First-principles data

[PBEsol] anatase TiO2 with 2 La for Ti and 2 interstitial H in 8 formula units, lowest arrangement found, stress-free, space group P-1, the ideal anatase cell's axes a ≤ b, single domain at 0 K and fixed strain (remark: the same calculation in r2SCAN+rVV10 missed its lab check; the anatase cell is partly reconstructed): lowest principal static dielectric constant = 16.7, middle principal value of the diagonalised static permittivity tensor = 25.4, static relative permittivity εr (maximum principal value) = 28.7
[rev-vdW-DF2] CH2F2 adsorbed on bare Ru(0001), coverage 0.99 per nm², intact (remark: the same calculation in r2SCAN+rVV10 missed its lab check): adsorption energy, defined as E(adsorbate/surface) − E(surface) − E(free adsorbate) = -0.21 eV
[rev-vdW-DF2//r²SCAN+rVV10] (2,4-dimethylpentadienyl)(ethylcyclopentadienyl)ruthenium adsorbed on amorphous SiO2 with 4.1 Si-CH3 per nm², intact molecule, surface coverage 0.69 nm^-2 (remark: not checked against measurements; one small patch, and a learned potential made the glass): adsorption energy, defined as E(adsorbate/surface) − E(surface) − E(free adsorbate) = -0.63 eV
[r²SCAN+rVV10] amorphous carbon-doped silicon oxide (SiCOH) with a methyl/Si molar ratio of two thirds (represented by Si27C18O45H54), reaction Si-CH3 + HF → Si-F + CH4 of one molecule with one Si-CH3 bond, one representative site, d(Si–C) = 1.83 Å, attacked Si bound to 3 O + 1 C, leaving C to 3 H + 1 Si, ∠Si–C–X = 108°, 111°, 113° (remark: this method missed its lab check on reaction energies; the glass is a bond-switching model): energy of reaction (referenced to the free gas and pristine glass, with the byproduct desorbed to the gas phase, negative when favorable) = -1.61 eV